{"formula": "cubic In2O3", "case": "Mo_In-O_i associate, charge 0, spin 1/2, on the In site with 6 O at a mean 2.19 Å, about C1 symmetry, nucleus: In with 6 O at 2.12 to 2.22 Å, 3.66 Å from the atom with the most spin", "xc": "HSE06", "remark": "rough, as it's sensitive to the k-mesh; the isotropic part lacks core polarization", "isotropic ¹¹⁵In hyperfine coupling a [MHz]": 39.9, "axial ¹¹⁵In hyperfine coupling b (A∥ = a + 2b) [MHz]": 2.11}